{"formula": "the aqueous cleavage of the Si-Si bond of SiH2(OH)-Si(OH)3 (a cluster model of silicon) by HF2⁻", "case": "3 further explicit waters, etchant at 1 mol/L, associative path", "xc": "LC-ωPBE-D3(BJ)/SMD//B3LYP-D4", "remark": "this method missed its lab check; B3LYP-D4 and ωB97M-V disagree, so the saddle may be misplaced", "ΔG‡(25 °C, largest rise from reactants or any earlier minimum) [kJ/mol]": 109.4, "log10 k (Eyring, per bond, k in s⁻¹, 25 °C, 1 M etchant)": -6.4}
{"formula": "CaSn", "sg": "Cmcm", "case": "r2SCAN structure, axes c < a < b", "xc": "HSE06", "specific Sharvin conductance, (111) plane [×10¹⁵ S/m²]": 0.251}
{"formula": "Al2SiO5 (amorphous)", "case": "one N2 molecule, at one cell's lowest site, centred 2.39 Å from the nearest atom of the undisturbed glass, closest contact N to Al 2.24 Å", "xc": "PBE0-D3(BJ) on r²SCAN+rVV10 geometries", "remark": "not checked against measurements; a learned potential made the glass; bonds of the glass change", "incorporation energy E_inc (free-gas reference, negative means bound) [eV]": 0.19}
{"formula": "the gas-phase dissociation RhCp(C2H4)(CO) → RhCp(C2H4) + CO", "xc": "PBE0-D3(BJ)//ωB97X-D3(BJ)", "remark": "not checked against measurements", "bond cleavage energy at 0 K [eV]": 2.24}
{"formula": "pseudomorphic Ni/Ir(110)", "case": "1 monolayer", "xc": "r²SCAN+rVV10", "work function [eV]": 4.53, "nearest-neighbour distance between first-layer atoms and substrate Ir atoms [angstrom]": 2.47, "Bader partial charge per atom in the first layer [e]": 0.27, "unsigned Hirshfeld spin moment per atom in the outermost layer [μB]": 0.97, "Ed − EF of the surface layer [eV]": -1.70}
{"formula": "L21 ScAu2In", "case": "r2SCAN structure", "xc": "HSE06 + Boltzmann transport with a constant mean free path", "remark": "the same calculation in r2SCAN missed its lab check; the mean Hall coefficient's sign depends on the scattering that is assumed", "ordinary Hall coefficient R0 in the weak-field limit at 295 K (negative for electron-like carriers) [×10⁻¹⁰ m³/C]": 0.859}
{"formula": "elementary step CH2CHCCH* → CH2CHCC* + H* at the Al/Ir-terminated (110) surface of IrAl", "xc": "optB88-vdW//rev-vdW-DF2", "remark": "not checked against measurements", "ΔrE for separately adsorbed species [eV]": 0.59}
{"formula": "reaction MoHF4* + H* → MoF4* + H2* on the Mo(110) surface", "xc": "rev-vdW-DF2", "remark": "this method missed its lab check; only an estimate, as no saddle converged", "activation barrier with respect to the separately adsorbed reactants [eV]": 1.78}
{"formula": "AgCd", "sg": "Pm-3m", "case": "r2SCAN structure", "xc": "PBEsol + Boltzmann transport with a constant mean free path", "remark": "the same calculation in r2SCAN missed its lab check; the lattice has imaginary phonons at 295 K in one or more functionals; the mean Hall coefficient's sign depends on the scattering that is assumed", "ordinary Hall coefficient R0 in the weak-field limit at 295 K (negative for electron-like carriers) [×10⁻¹⁰ m³/C]": 0.514}
{"formula": "Ge-substituted R3m InGaZnO4 (In-site fraction 6.25%, dopant density 7.7×10²⁰ cm⁻³)", "case": "crystal with Ga and Zn in separate layers, periodic array of neutral dopants, at the undoped r2SCAN lattice, no spin-orbit coupling", "xc": "TASK on r²SCAN geometries", "remark": "not checked against measurements", "εF − εc for the undoped host with a jellium background at matched electron concentration [eV]": 0.925}
{"formula": "cyclo[C(CH2CH3)CH2CH2CH2CH2] adsorbed on Ru(10-15)", "xc": "rev-vdW-DF2", "remark": "this method missed its lab check", "reaction energy of formation from gaseous CH4 and gaseous H2 [eV]": 3.85}
{"formula": "bare W(110) surface", "case": "1-hexyne adsorbed, 1.13 nm² cell", "xc": "optB88-vdW//r²SCAN+rVV10", "remark": "not checked against measurements", "molecular adsorption energy (negative if bound) [eV]": -4.44}
{"formula": "amorphous TiO2 surface bearing 4.1 OH groups per nm²", "case": "reaction O-H* + MoO2Cl2 → O-MoO2Cl* + HCl at a full inhibitor layer of 3-hexyne (bound by hexyne + H* → C6H11*; 2.7 per nm²), 1.46 nm² cell, gas at 10 Pa", "xc": "transition-state theory on r²SCAN+rVV10", "remark": "not checked against measurements; an unconfirmed saddle; one patch of a glass that a learned potential made; the separated products may be too high; with estimated vibrations", "common logarithm of the net per-site reaction rate in s⁻¹ at 250 °C, competition from other reactions ignored": 2.2, "common logarithm of the net per-site reaction rate in s⁻¹ at 400 °C, competition from other reactions ignored": 2.1, "common logarithm of the net per-site reaction rate in s⁻¹ at 550 °C, competition from other reactions ignored": 2.1}
{"formula": "amorphous In-Ga-Zn oxide (In:Ga:Zn = 1:3:6)", "case": "Zn atom (neighbours O at 1.88, 1.91, 2.04 and 2.12 Å; nearest metal Zn at 2.80 Å; 2.62 Å from the defect) at an O vacancy (charge +1; the missing O was bonded to 1 Ga and 2 Zn; nearest metals Ga at 1.6 Å, Zn at 1.7 Å, Zn at 2.6 Å, Ga at 3.0 Å and Zn at 3.7 Å)", "xc": "r2SCAN", "remark": "not checked against measurements; a learned potential made the glass; the isotropic part lacks core polarization; this form is never the stable one in HSE06", "zinc-67 isotropic hyperfine constant [MHz]": -6.1, "smallest-magnitude principal value of the ⁶⁷Zn hyperfine tensor [MHz]": -5.9, "zinc-67 principal hyperfine parameter A of intermediate magnitude [MHz]": -6.0, "⁶⁷Zn HFC tensor principal value of greatest magnitude [MHz]": -6.3}
{"formula": "reaction Al(CH3CH(CH2)CH3)* + H* → Al* + CH3CH(CH3)CH3* on Al-terminated Al3Ti(110)", "xc": "rev-vdW-DF2", "remark": "this method missed its lab check", "activation barrier with respect to the separately adsorbed reactants [eV]": 1.73}
{"formula": "densified vitreous SiO2", "case": "reaction Si-O + H2O → Si-OH + H-O of one molecule with one Si-O bond, at one 1.62 Å bond picked as typical, with the attacked Si bonded to 4 O, and the leaving O to 2 Si at an angle of 137° to the bond, at the transition state", "xc": "r²SCAN+rVV10", "remark": "the glass is a bond-switching model; the attacked bond doesn't fully break", "Si–O distance (attacked atom to leaving atom) [angstrom]": 1.96, "Si···O separation of the attacked centre and the guest molecule's O [angstrom]": 1.69, "separation of the migrating hydrogen from the molecule-derived oxygen [angstrom]": 1.72, "leaving O–transferred H separation [angstrom]": 0.99}
{"formula": "HZO (HfZrO4)", "sg": "Pc", "case": "aluminum–vacancy complex (Al_Zr–v_O), polar orthorhombic phase, Hf and Zr in alternate (001) planes, charge +2, spin 1/2, on the O site with 2 Hf and 2 Zr at a mean 2.19 Å, about C1 symmetry, nucleus: O with 1 Al at 1.95 Å, 1 Hf at 2.34 Å and 1 Zr at 2.51 Å, with the most spin", "xc": "r²SCAN on HSE06 geometries", "remark": "in a test radical the isotropic part was over 25% off the all-electron value", "¹⁷O A_iso [MHz]": -91.1, "anisotropic ¹⁷O hyperfine coupling constant b (A∥ = a + 2b) [MHz]": -111}
{"formula": "B on N's site beside a vacancy of N in free-standing monolayer h-BN", "xc": "rev-vdW-DF2", "remark": "such values missed their lab check", "(0/+) thermodynamic transition level above the valence band edge [eV]": 0.55, "position of the +1/0 defect transition level relative to E_vac [eV]": -5.42, "(−/0) thermodynamic transition level above the valence band edge [eV]": 3.12, "position of the 0/-1 defect transition level relative to E_vac [eV]": -2.86}
{"formula": "pyridine adsorbed on AlN(0001), with NH2 on three in four of the top Al atoms and NH3 on the rest", "case": "coverage 1.00 per nm², intact", "xc": "rev-vdW-DF2//r²SCAN+rVV10", "remark": "not checked against measurements; the slab has an unscreened polarization field", "ΔE_ads (negative means binding) [eV]": -0.44}
{"formula": "Si dangling bond back-bonded to two N and one O near the Si4O5N2/Si(001) interface", "case": "1.9 Å into the amorphous Si4O5N2 from interface 1, total charge 0, reaction: Si-H + HCl → Si-Cl + H2", "xc": "r2SCAN", "remark": "one path at one site in one model; not checked against measurements", "initial-state energy EIS referenced to the isolated neutral passivated dangling bond and HCl(g) [eV]": -0.15, "ETS − [E(neutral passivated site) + E(HCl, gas)] [eV]": 1.64, "energy of the final state with respect to the neutral passivated site alone and a free HCl molecule [eV]": -0.44, "E(separated products) − E(separated reactants) [eV]": -0.43}
{"formula": "the gas-phase dissociative ionization e⁻ + WOS → WO + S⁺ + 2 e⁻", "xc": "CCSD(T)//ωB97X-D3(BJ)", "remark": "not checked against measurements; some of this molecule's thresholds have a large triples correction; a ground state's spin is unsure", "thermodynamic threshold energy at 0 K [eV]": 14.94}
{"formula": "the gas-phase dissociative electron attachment e⁻ + Pt(CO)4 → Pt(CO)3⁻ + CO", "xc": "B2GP-PLYP-D3(BJ)//ωB97X-D3(BJ)", "remark": "not checked against measurements", "thermodynamic threshold energy at 0 K [eV]": -0.59}
{"formula": "reaction Ni(CH2CHCH2)(Cp)* → Ni(cyclo[CCHCHCHCH])(CH2CHCH2)* + H* on Ni(111)", "xc": "RPBE//rev-vdW-DF2", "remark": "this method puts whole depositions too far uphill", "ΔrE for separately adsorbed species [eV]": -1.18}
{"formula": "surface step AlF* + H* → Al* + HF* on a CoAl(110) surface terminated by both Al and Co", "xc": "RPBE//rev-vdW-DF2", "remark": "the top lies below the separated reactants or products", "activation barrier with respect to the separately adsorbed reactants [eV]": 2.63}